formula & symmetry & functional & volume [Å³/atom] \\
\hline
Ti5Mo4 & P-3m1 & EAM (force field) & 16.6 \\